r2SCAN meta-GGA run on rhombohedral Ti2CO (space group R-3m, rhombohedral) finished: area-averaged γ of the equilibrium crystal shape (ECS) = 1.68 J m-2, fractional area of the dominant set of symmetry-equivalent faces on the Wulff polyhedron = 83 %, flatness of the Wulff polyhedron = 1.19, crystal elongation from the Wulff construction = 1, equilibrium morphology sphericity = 0.84, energy of formation for a particle 5 nanometres in size = -1.807 eV per atom
r2SCAN meta-GGA run on tetragonal Sr4UON4 (space group I4/m, tetragonal), face: (0 0 1) finished: area-averaged γ of the equilibrium crystal shape (ECS) = 0.77 J m-2, fractional area of the dominant set of symmetry-equivalent faces on the Wulff polyhedron = 50 %, flatness of the Wulff polyhedron = 1.23, crystal elongation from the Wulff construction = 1, equilibrium morphology sphericity = 0.83, energy of formation for a particle 5 nanometres in size = -1.498 eV per atom